Calculated properties

When PtPd2Ta (P4/mmm, No. 123) is calculated with DFT (r2SCAN), the density of states within about 0.2 eV of the Fermi level is 1.357 states/eV per atom and the mean Fermi velocity is 2.301 10⁵ m/s.

When AuSc2O2 (I4/mmm, No. 139) is calculated with optB88-vdW, the density of states within about 0.2 eV of the Fermi level is 0.181 states/eV per atom.

We ran hybrid DFT (HSE06) on AlAg2Ti (Fm-3m, No. 225) and found that its density of states within about 0.2 eV of the Fermi level is 0.398 states/eV per atom, its mean Fermi velocity is 5.657 10⁵ m/s, its shear modulus (Hill average) is 32.19 GPa, its Young's modulus (Hill average) is 88.83 GPa, its elastic constant C11 is 132.1 GPa and its elastic constant C12 is 118.7 GPa.

When Pt2TiSe4Te2 (P-3m1, No. 164) (-2% strain applied along the [11-20] axis) is calculated with DFT (PBEsol), the density of states within about 0.2 eV of the Fermi level is 0.427 states/eV per atom and the largest spin moment on one atom is 0.000 μB.

When BaCuZnAl (R3m) is calculated with hybrid DFT (HSE06), the density of states within about 0.2 eV of the Fermi level is 0.428 states/eV per atom and the mean Fermi velocity is 5.702 10⁵ m/s.

We ran hybrid DFT (HSE06) on Sn4Te5 (I4/m) and found that its density of states within about 0.2 eV of the Fermi level is 0.519 states/eV per atom, its shear modulus (Hill average) is 11.61 GPa, its Young's modulus (Hill average) is 31.30 GPa, its elastic constant C11 is 58.05 GPa, its elastic constant C12 is 15.64 GPa and its elastic constant C13 is 23.47 GPa.

We ran DFT (LDA) on Au2Nb3 (I4/mmm, No. 139) and found that its density of states within about 0.2 eV of the Fermi level is 0.676 states/eV per atom.

We ran TM on GaInNSb (P2_1/m, No. 11) and found that its density of states within about 0.2 eV of the Fermi level is 0.256 states/eV per atom.

When Nb3Mo2 (I4/mmm) is calculated with HSE12+SOC, the density of states within about 0.2 eV of the Fermi level is 0.581 states/eV per atom.

When MoTiS3Se (P3m1, No. 156) is calculated with r²SCAN+D3(BJ)+SOC, the density of states within about 0.2 eV of the Fermi level is 0.345 states/eV per atom.

We ran MS-B86bl on InZnTiHf (P4mm, No. 99) and found that its density of states within about 0.2 eV of the Fermi level is 0.976 states/eV per atom and its mean Fermi velocity is 2.654 10⁵ m/s.

We ran DFT (LDA) on HgNbI4 (C2/m, No. 12) (remark: doubtful: it relaxed to a cell whose proportions differ from the given one's by over 8%) and found that its density of states within about 0.2 eV of the Fermi level is 0.584 states/eV per atom, its shear modulus (Hill average) is 13.59 GPa, its Young's modulus (Hill average) is 34.53 GPa and its Poisson's ratio (Hill average) is 0.270.

We ran DFT (r2SCAN) on InRh2Y3 (P4/mmm, No. 123) and found that its density of states within about 0.2 eV of the Fermi level is 0.442 states/eV per atom, its Drude plasma energy (mean over directions) is 4.090 eV, its Drude plasma energy (in the basal plane) is 4.160 eV, its Drude plasma energy (along c) is 3.947 eV, its resistivity times mean free path, ρλ (mean over directions) is 16.97 10⁻¹⁶ Ω m² and its resistivity times mean free path, ρλ (in the basal plane) is 16.04 10⁻¹⁶ Ω m².

When CoHf5 (P4/mmm, No. 123) is calculated with hybrid DFT (HSE06), the density of states within about 0.2 eV of the Fermi level is 0.807 states/eV per atom, the shear modulus (Hill average) is 50.17 GPa, the Young's modulus (Hill average) is 132.1 GPa, the elastic constant C11 is 180.8 GPa, the elastic constant C12 is 94.28 GPa and the elastic constant C13 is 94.85 GPa.

We ran DFT (PBEsol) on AlNi2 (Fd-3m, No. 227) (in the unit cell of Ni2In) and found that its density of states within about 0.2 eV of the Fermi level is 1.349 states/eV per atom and its largest spin moment on one atom is 0.000 μB.

When SrAlSi (Cmcm) is calculated with DFT (r2SCAN), the density of states within about 0.2 eV of the Fermi level is 0.474 states/eV per atom, the Drude plasma energy (mean over directions) is 4.425 eV and the resistivity times mean free path, ρλ (mean over directions) is 16.61 10⁻¹⁶ Ω m².

We ran LAK on Rh3Mg3Ge (R-3m, No. 166) and found that its density of states within about 0.2 eV of the Fermi level is 0.168 states/eV per atom.

When LaFe2C2 (I4/mmm) (+4.5% biaxial strain in the (001) plane, other dimensions held) is calculated with DFT (r2SCAN), the density of states within about 0.2 eV of the Fermi level is 0.578 states/eV per atom, the energy relative to the unstrained cell is 57.06 meV/atom and the mean in-plane stress, positive in tension is 15.57 GPa.

When W2GeC (P63/mmc) (on the lattice of Nb2GeC) is calculated with DFT (r2SCAN), the density of states within about 0.2 eV of the Fermi level is 0.521 states/eV per atom.

When SnNi (P6_3/mmc, No. 194) is calculated with DFT (r2SCAN), the density of states within about 0.2 eV of the Fermi level is 0.496 states/eV per atom and the mean Fermi velocity is 7.368 10⁵ m/s.

When CuNiTe (F-43m, No. 216) (under 20 GPa) is calculated with MS2, the density of states within about 0.2 eV of the Fermi level is 0.413 states/eV per atom and the mean Fermi velocity is 7.323 10⁵ m/s.

When ZrTiV4 (F-43m) is calculated with DFT (r2SCAN), the density of states within about 0.2 eV of the Fermi level is 2.159 states/eV per atom, the Drude plasma energy (mean over directions) is 3.870 eV and the resistivity times mean free path, ρλ (mean over directions) is 7.079 10⁻¹⁶ Ω m².

We ran HISS on Au3HfS4 (P-43m, No. 215) and found that its density of states within about 0.2 eV of the Fermi level is 0.695 states/eV per atom.

When Au3Cu (Pm-3m) is calculated with optB86b-vdW (remark: doubtful), the density of states within about 0.2 eV of the Fermi level is 0.331 states/eV per atom.